According to r2SCAN meta-GGA, Re in bcc W at the Σ = 3 symmetric tilt boundary, GB plane (111), rotation axis [11̄0] (solute on the roomiest W site, 0.70 nm² of boundary per solute atom) (remark: this method missed its lab check) has a ΔE_seg (bulk W substitutional reference, negative = exothermic segregation) of -0.25 eV.